Calculated properties

| Crystal | Symmetry | Theory | Remark | Result |
|---|---|---|---|---|
| Mg5YCa2 | I4/mmm, no. 139 | r²SCAN | - | reflectance trough wavelength 420 nm; reflectivity at the dip 57 % |
| AlCu2Ba | R-3m, no. 166 | r²SCAN | metallic, and in good metals electrons carry most of the heat | electronic heat conductivity λe at 300 K by the Wiedemann–Franz–Lorenz law 42 W m⁻¹ K⁻¹; bulk/shear modulus ratio 2.35; speed of sound (longitudinal) 4.01 km s⁻¹; transverse acoustic velocity 2.09 km s⁻¹; mean acoustic wave velocity 2.34 km s⁻¹; Debye temperature (ΘD) 245 K; κL,min 0.56 W m⁻¹ K⁻¹ |
| Li10AuN3 | P-6m2 | r²SCAN | - | electron band mass 0.21 m_e |
| Zn2PI | I-42d, no. 122 | r²SCAN+rVV10 | - | EFG tensor eigenvalue Vzz for I -7.33 ×10²¹ V/m²; asymmetry parameter of the electric field gradient at I 0.00; magnitude of CQ(I) 122 MHz; highest ν_NQR(I) 36.6 MHz |
| NiSrF6 | R-3m, no. 166 | HSE06 | - | theoretical smallest direct gap 3.93 eV; theoretical electronic band gap Eg with SOC included 3.92 eV |
| C18H15ClO4 | P21 | r²SCAN+rVV10 shifted to the HSE06 gap | - | direct-transition absorption onset at α = 1 × 10⁴ cm⁻¹ 3.82 eV; theoretical E_onset − Eg 0.01 eV; direct-transition absorption onset at α = 10 × 10⁴ cm⁻¹ 4.67 eV; direct-transition absorption coefficient α(589 nm) 0.00 per μm; ideal solar cell efficiency for a 0.5 μm thick absorber with direct absorption only 0.2 % |
| GaZnRh2Sc4 | R-3m, no. 166 | r²SCAN | - | electron occupation of the 3d subshell per scandium atom 1.9; normalized first moment of the occupied Sc 3d projected density of states about EF -2.11 eV; electron occupation of the 4d subshell per rhodium atom 8.4; normalized first moment of the occupied Rh 4d projected density of states about EF -2.71 eV; electron occupation of the 3d subshell per zinc atom 9.9; normalized first moment of the occupied Zn 3d projected density of states about EF -7.49 eV |
| BiAgRb2 | Cmcm, no. 63 | r²SCAN+rVV10 | - | K0 17 GPa |
| InCs4SbBr12 | P4/mmm, no. 123 | r²SCAN+rVV10 | - | volume per atom 35 Å³/atom |
| InRh2Si | Pmmn, no. 59 | r²SCAN | - | interband part of Im ε(ω) at a photon energy of 3 eV 9.8; interband part of Im ε(ω) at a photon energy of 5 eV 9.2 |
| KFe2(HSeO3)(SeO3)3 | P2 | r²SCAN+U | - | n-type DOS effective mass 8.4 m_e; effective density of states for electrons at T = 300 K 6.1e+20 cm^-3; E(next same-spin CB) − E(lowest CB) 0.00 eV; energy separation to the opposite-spin conduction band minimum 0.04 eV; mh 6.9 m_e; density of states effective mass of holes 4.8 m_e |
| IrZrHf2 | P4/mmm, no. 123 | r²SCAN | - | abs. cross section per particle volume (small sphere in water, 400–700 nm) 16 μm²/μm³; abs. cross section per particle volume (small sphere in water, 700–1350 nm) 4.8 μm²/μm³ |
| ZnMoO4 | C2/m | r²SCAN with spin–orbit coupling | - | valence-band spin-splitting energy 0.00 meV; spin-splitting coefficient αVB 0.00 eV Å; SOC-induced conduction-band spin splitting 0.00 meV; coefficient α of the linear-in-k spin splitting in the conduction band 0.00 eV Å |
| CeLa3Na4S8 | R-3m, no. 166 | r²SCAN+rVV10 | - | total magnetic moment per atom 0.1 μB/atom |
| Cr3Pt | Pm-3n | r²SCAN | - | optical dielectric constant (real part, 633 nm) 3.8; absorptive part ε2 of the complex permittivity for 633 nm light 23 |
| CaLa2Y3Te6 | C2/m | r²SCAN+rVV10 | - | D(EF) 0.56 per eV per atom |
| VMnNa2Se4 | P2/m, no. 10 | HSE06 | - | theoretical bandgap Eg for a single spin orientation 2.35 eV |
| Pt3Ni4 | I4/mmm, no. 139 | HSE06 | - | theoretical bandgap 0.0 eV |
| MgCl2·2H2O | C2/m, no. 12 | r²SCAN+rVV10 | - | elastic constant C44 14.9 GPa; elastic constant C55 15.5 GPa; elastic constant C66 15.5 GPa; elastic constant C15 7.2 GPa; elastic constant C25 14.6 GPa; elastic constant C35 6.7 GPa |
| ilmenite cadmium titanium oxide | - | r²SCAN | - | EFG tensor eigenvalue Vzz for O 2.47 ×10²¹ V/m²; asymmetry parameter of the electric field gradient at O 0.89; magnitude of CQ(O) 1.53 MHz; highest ν_NQR(O) 0.411 MHz |
| ZnPt3V2 | P4/mmm, no. 123 | r²SCAN | - | shear modulus 110 GPa; Young's modulus of elasticity 280 GPa; Poisson's coefficient ν 0.27; crystal density 14.5 g/cc; K 205 GPa; universal anisotropy index A^U 0.56 |
| Ba(OH)Br | Pnma | r²SCAN | - | slope of Eg versus pressure 137 meV/GPa; theoretical bandgap volume deformation potential αV -3.21 eV; theoretical direct band gap deformation potential ∂Eg,dir/∂ln V -3.21 eV; K 23.5 GPa |
| Ti2RuZn | P4/mmm | r²SCAN | - | K0 168 GPa |
| GaRh2LaP | P4/nmm, no. 129 | r²SCAN | - | optical dielectric constant (real part, 633 nm) 0.15; absorptive part ε2 of the complex permittivity for 633 nm light 13 |
| V2GaO5 | P-1, no. 2 | HSE06 | - | theoretical bandgap 1.1 eV |
| NbCoAs | Pnma | r²SCAN with spin–orbit coupling | - | magnetocrystalline anisotropy constant 0.49 MJ/m³; magnetocrystalline anisotropy (MCA) 0.13 meV per magnetic atom; magnetocrystalline anisotropy field μ₀H_A 5.4 T; dimensionless magnetic hardness (κ) 3.46; theoretical (BH)_max 10 kJ/m³; spin magnetisation 0.23 T |
| Zn11IrCa | C2/m, no. 12 | r²SCAN | - | K0 95 GPa |
| Zn6PtPd5 | Immm, no. 71 | r²SCAN | - | mean ε2 over 800–2500 nm (interband only, no Drude term) 18 |
| PaAc2RbS6 | R3, no. 146 | r²SCAN+rVV10 | - | volume per atom 32 Å³/atom |
| CuLaSe2 | P2/m, no. 10 | r²SCAN+rVV10 shifted to the HSE06 gap | - | theoretical E_onset − Eg 0.24 eV; direct-transition absorption onset at α = 10 × 10⁴ cm⁻¹ 2.49 eV; direct-transition absorption coefficient α(589 nm) 1.4 per μm; ideal solar cell efficiency for a 0.5 μm thick absorber with direct absorption only 18.1 % |
| Tb3Ga5O12 | Ia-3d | r²SCAN shifted to the HSE06 gap | - | direct-transition absorption onset at α = 10 × 10⁴ cm⁻¹ 6.09 eV; direct-transition absorption coefficient α(589 nm) 0.00 per μm; ideal solar cell efficiency for a 0.5 μm thick absorber with direct absorption only 0.0 % |
| C14H20N2O4 | C2/c | r²SCAN+rVV10 | - | n-type DOS effective mass 5.8 m_e; effective density of states for electrons at T = 300 K 3.5e+20 cm^-3; energy separation to the next conduction band 0.00 eV; mh 15 m_e; density of states effective mass of holes 13 m_e; valence band effective density of states Nv at 300 K 1.1e+21 cm^-3 |